## TaRh2Cu in Pmmm
PBEsol results
bulk modulus K: 241 GPa

## Ca2SCl2 in P-3m1
PET-OMat-S+D3(BJ) (machine-learned potential) results
bulk modulus K: 26 GPa

## AgHg<sub>2</sub>InTeSe<sub>3</sub> in Cm, monoclinic
PBEsol results
bulk modulus K: 50 GPa

## Ge<sub>5</sub>SSe<sub>4</sub> in C2/m, monoclinic
PET-MAD-S 1.6 (machine-learned potential) results
bulk modulus K: 58 GPa

## CsInTe<sub>2</sub> in I-4m2, tetragonal
SG4 results
bulk modulus K: 22 GPa

## V<sub>4</sub>MnOs<sub>5</sub> in Amm2, orthorhombic
PET-OMat-S (machine-learned potential) results
bulk modulus K: 233 GPa

## Cu<sub>3</sub>MoAs<sub>2</sub> in P-4m2, tetragonal
HSE06 results
bulk modulus K: 129 GPa

## BeCd<sub>3</sub>Se<sub>4</sub> in I-42m, tetragonal
PBEsol results
bulk modulus K: 58 GPa

## Ta3NbC2 in Pm
PBEsol results
bulk modulus K: 263 GPa

## Al<sub>2</sub>BN<sub>2</sub>P in Imm2, orthorhombic
PBEsol results
bulk modulus K: 182 GPa

## Hf<sub>2</sub>Sn in Cmmm, orthorhombic
HSE06 results
bulk modulus K: 115 GPa

## Ta2Nb2Pt in Cm
PBEsol results
bulk modulus K: 218 GPa

## InAl<sub>3</sub>As<sub>3</sub>Bi in P3m1, trigonal
BEEF-vdW results
bulk modulus K: 51 GPa

## BaLaZn<sub>2</sub>In<sub>2</sub> in P-3m1, trigonal
MACE-MPA-0 (machine-learned potential) results
bulk modulus K: 32 GPa

## MgSnAs2 in Pna21
PET-MAD-S 1.6 (machine-learned potential) results
bulk modulus K: 52 GPa

## ZnSiPBi in I212121
PET-OMat-S+D3(BJ) (machine-learned potential) results
bulk modulus K: 62 GPa

## ZrGeO<sub>4</sub> in C2/m, monoclinic
SevenNet-0 (machine-learned potential) results
bulk modulus K: 127 GPa
observed: ZrGeO4 (I41/a): bulk modulus 238 GPa

## Co2Cu5Ni in P2/m
PBEsol results
bulk modulus K: 191 GPa

## TaPdRhAl in I4/mmm, tetragonal
HSEsol results
bulk modulus K: 235 GPa

## Mg<sub>6</sub>LaTi in P4/mmm, tetragonal
PET-OMat-S (machine-learned potential) results
remark: not the ground state
bulk modulus K: 43 GPa

## Ba2Mg2Te3Se in Pm
SevenNet-l3i5 (machine-learned potential) results
bulk modulus K: 38 GPa

## CdGe<sub>2</sub>Br<sub>6</sub> in C2/m, monoclinic
rVV10 results
bulk modulus K: 21 GPa

## Al2PAsO8 in Cmmm
PBEsol results
bulk modulus K: 235 GPa

## Sr<sub>2</sub>AgAu<sub>3</sub>Al<sub>6</sub> in P-6m2, hexagonal
HSE06 results
bulk modulus K: 81 GPa

## Al<sub>3</sub>B<sub>2</sub>As<sub>5</sub> in Imm2, orthorhombic
PET-MAD-S 1.6 (machine-learned potential) results
bulk modulus K: 85 GPa

## CdZn3S2Te2 in R3m
PET-OMat-S (machine-learned potential) results
bulk modulus K: 47 GPa

## Y<sub>2</sub>AgAl<sub>7</sub> in P-4m2, tetragonal
PBEsol results
bulk modulus K: 81 GPa

## NaLi3B2F10 in C2/m
PBEsol results
bulk modulus K: 30 GPa

## ZrAuGe in P-6m2, hexagonal
PET-OMAD-S (machine-learned potential) results
bulk modulus K: 133 GPa

## Y<sub>3</sub>RuZn<sub>2</sub> in P4/mmm, tetragonal
HISS results
bulk modulus K: 76 GPa

## BaSr<sub>3</sub>S<sub>4</sub> in Cmmm, orthorhombic
PET-OMat-S+D3(BJ) (machine-learned potential) results
bulk modulus K: 49 GPa

## BaZn<sub>3</sub>Ga in I4mm, tetragonal
HSEsol results
bulk modulus K: 51 GPa